{"formula": "AuAgTe4", "sg": "P2/c", "case": "Se substituting for Te (3-fold site), 1 in 16", "xc": "PBEsol", "avg. dopant–NN distance (3 neighbors) [Å]": 2.623}
{"formula": "β-Si3N4", "sg": "P63/m", "case": "(0001) surface, 5.8 Å film", "xc": "PBEsol", "E_surf [J/m2]": 2.77, "measured": "Si3N4 (phase not stated): mean surface energy 1.8 J/m² (powder, clean, not oxidised)"}